At the MEAM (force field) level, Pt4Cu3 (space group R3) (-1.5% uniaxial strain along [1-100], other dimensions held) shows a ΔE vs. the undeformed cell of 2.903 meV/atom and a tension-positive uniaxial stress of -4.581 GPa.
According to DFT-r2SCAN, lanthanum niobate (space group I4₁/amd, tetragonal) has a Voigt–Reuss–Hill shear modulus of 36.26 GPa, an isotropic Young's modulus in the Voigt–Reuss–Hill (VRH) scheme of 98.55 GPa, a C11 of 202.0 GPa, a C12 of 49.25 GPa and a C13 of 76.40 GPa.
According to DFT-PBEsol, Ni1 Pt2 Ti3 (space group P2₁/m, monoclinic) has a Θ_D (elastic) of 302.4 K.
At the SCAN+rVV10 level, C₁₂H₉NOS₂ (space group P2₁/c, monoclinic) (at 2 gigapascals) shows a theoretical minimum direct energy gap of 2.593 eV.
According to DFT-PBEsol, Ag1 Al5 Nb1 W2 (space group C2, monoclinic) (remark: doubtful: it relaxed to a cell whose proportions differ from the given one's by over 8%) has a density of electronic states g(E) within roughly 0.2 eV on either side of the Fermi level of 0.540 states/eV per atom.
At the PET-OMat-S (machine-learned potential) level, Fe7 Ni3 Pd1 Pt3 (space group P4mm, tetragonal) (lattice fixed to that of Fe₇Co₃PdNi₃) shows a bulk modulus B_0 of 298 GPa.
At the DFT-r2SCAN level, Ag1 F4 Y1 (space group P4/mmm, tetragonal) (lattice fixed to that of AgSbF₄) (remark: doubtful) shows a harmonic mean of the directional hole effective masses of 7.998 m0.
According to rev-vdW-DF2, S2 Sb2 Se1 (space group R-3m, rhombohedral) has an average volume per atom of 25.2 Å³/atom.
At the DFT-HSE06 level, Al1 As2 Ga1 Pt10 (space group I4/mmm, tetragonal) shows a C33 of 306.2 GPa, a C44 of 85.49 GPa, a ν (Hill average) of 0.345, a longitudinal sound speed in the polycrystalline material of 4.435 km s⁻¹, a polycrystalline shear wave velocity of 2.159 km s⁻¹ and a Θ_D (elastic) of 289.4 K.
At the PET-OMat-S (machine-learned potential) level, Co1 H6 Li1 Na2 (space group Fm-3m, cubic) shows a Voigt–Reuss–Hill shear modulus of 30.24 GPa, an isotropic Young's modulus in the Voigt–Reuss–Hill (VRH) scheme of 72.56 GPa, a C11 of 70.07 GPa, a C12 of 25.40 GPa, a C44 of 37.04 GPa and a ν (Hill average) of 0.200.
At the OFR2 level, CdMnSi (space group P4/nmm) (on the lattice of MgMnSi) shows a density of electronic states g(E) within roughly 0.2 eV on either side of the Fermi level of 0.553 states/eV per atom, a spin polarization near the Fermi level of -29.74 % and a maximum site-projected spin moment of 2.171 μB.
According to Stillinger-Weber (force field), Cd5 S1 Te6 Zn2 (space group Cm, monoclinic) (remark: without LO-TO splitting) has a top zone-centre optical mode of 395 cm^-1.
At the r²SCAN+rVV10+SOC level, Pd3In2Sn3 (space group R-3m) (at 5 GPa) shows a density of electronic states g(E) within roughly 0.2 eV on either side of the Fermi level of 0.333 states/eV per atom.
According to PET-MAD-S 1.6 (machine-learned potential), Nb8V (space group I4/mmm) (-1.6% uniaxial strain along [001]) has an average volume per atom of 17.6 Å³/atom.
At the r²SCAN+D3(BJ) level, S3 Se1 Ti1 W1 (space group P3m1, trigonal) shows a bulk modulus B_0 of 54 GPa.
According to GAM, C₅H₉Cl₄Hg₂NO₂ (space group P1, triclinic) has an effective mass of electrons of 1.00 m0.
According to rSCAN, Hg3GeS2Se2 (space group Cmmm) has a R at 589 nm of 40.77 %, a refractive index at 589 nm of 3.425, an extinction coefficient κ (λ = 589 nm) of 1.884, a refractive index at 193 nm of 1.044 and an extinction coefficient κ (λ = 193 nm) of 1.692.
At the DFT-HSE06 level, Co4 Ga3 W1 (space group P4/mmm, tetragonal) shows an average volume per atom of 11.7 Å³/atom.
At the PET-OMat-S (machine-learned potential) level, Ba2 O6 Sn1 Ti1 (space group P4/mmm, tetragonal) (ε_[001] = -0.75%, uniaxial) shows an average volume per atom of 13.9 Å³/atom.
At the DFT-r2SCAN level, TiCu2 (space group Cmmm) (remark: doubtful: it includes the strain energy of another functional's geometry) shows a formation energy from the elements of 0.03 eV/atom.
At the AM05 level, N3 Nb1 V1 Zr1 (space group Imm2, orthorhombic) shows a theoretical energy gap of 0.00 eV.
According to DFT-r2SCAN, Ca1 F5 Ga1 (space group Immm, orthorhombic) (remark: doubtful) has a harmonic mean of the directional hole effective masses of 7.001 m0.
According to DFT-HSE06, potassium tetrachloroplumbate(II) (space group C2/m, monoclinic) ((001) biaxial strain, ε = +0.8%) has a theoretical energy gap of 4.34 eV.
At the DFT (LDA) level, Al2 Cu3 Ni2 Pt3 (space group Pm, monoclinic) (remark: doubtful: it includes the strain energy of another functional's geometry) shows a formation energy from the elements of -0.20 eV/atom.